Calculated properties

GaGeP (space group P3m1), +4.5% shear strain between [0001] and [11-20]
functional: PET-OMat-S (machine-learned potential)
energy relative to the unstrained cell: 5.696 meV/atom
shear stress: 1.840 GPa